Ge2Te3 [#166], (0001) surface
functional: r²SCAN+rVV10
work function: 4.99 eV